Crystal  Space group  Case  measured  Functional  Remark  Result
SrRh3B2  P6/mmm  -  -  DFT (r2SCAN)  -  energy of formation -0.61 eV per atom
LaBO3  Pnma  (101)-oriented surface  -  DFT (r2SCAN)  -  surface energy 0.82 J/m²
ZnAl2SiN4  P-42m  (111)-oriented surface  -  DFT (r2SCAN)  may be polar  surface energy 2.78 J/m²
Fe7Ni8Ga  I4/mmm  -  -  phonons alone in PBEsol, with the spins held in order, at 300 K  -  phonon-limited resistivity at 300 K 4.01 μΩ cm; phonon-limited mean free path of electrons at 300 K 38.5 nm
K2ZnMo2O8  P-4  gap: G0W0  -  the Bethe-Salpeter equation (on r2SCAN's bands, from G0W0's gap)  -  computed photon energy of the first bright exciton (counted from G0W0's gap) 4.84 eV
GaAlO3  Cc  -  -  r2SCAN, of the electrons alone, at long wavelengths  -  birefringence 0.037; refractive index 1.639
Nb2O3F3  I213  -  -  DFT (PBEsol)  -  shear modulus 62 GPa; Young's modulus 159 GPa
CrB2  P63/mmc  (11-20) surface, no spin  CrB2 (P6/mmm): work function = 3.36 eV (probably effective work function, thermionic emission)  DFT (r2SCAN)  -  work function 3.57 eV
LaThAs2  R-3m  spin-orbit: if heavy  -  the Boltzmann equation for a metal (r2SCAN, scaled by Ziman's formula, with PBEsol's spin-orbit correction)  -  phonon-limited resistivity at 77 K by Ziman's formula in r2SCAN, with any correction for spin-orbit coupling 3.26 μΩ cm
Cs5KTi2O7  Pc  -  -  DFT (r2SCAN)  -  shear modulus 13 GPa; Young's modulus 35 GPa
Zn3BeSi2O8  R3  -  -  r2SCAN, Reuss's bound at 300 K  -  Reuss bulk modulus at 300 K by r2SCAN 142.6 GPa
CsCuSiS4  I4/mcm  -  -  DFT (r2SCAN)  -  energy of formation -0.82 eV per atom